NEVPT2 run on Y10Mg11In12O44 (space group P-1) finished: E(³T_1(F)) of Ni²⁺ = 1.33 eV, Ni²⁺ ³A_2 → ³T_1(P) transition energy = 3.02 eV